Calculated properties

Compound  Space group  Method  Enthalpy of formation [eV per atom]
Sr3AsClBr2  No. 123  DFT-r2SCAN  -2.24